| Crystal | System | Theory | Remark | Mean Born effective charge of Gd along a [e] | Mean Born effective charge of Gd along b [e] | Mean Born effective charge of Gd along c [e] | Mean Born effective charge of Sc along a [e] | Mean Born effective charge of Sc along b [e] | Mean Born effective charge of Sc along c [e] |
|---|---|---|---|---|---|---|---|---|---|
| perovskite-structured GdScO3 | (110)-oriented film under +2% biaxial strain, Pnma phase, pseudocubic axes with a ≤ b | PBEsol on r²SCAN+rVV10 geometries | not checked against measurements | 4.05 | 4.05 | 3.48 | 4.09 | 4.09 | 3.93 |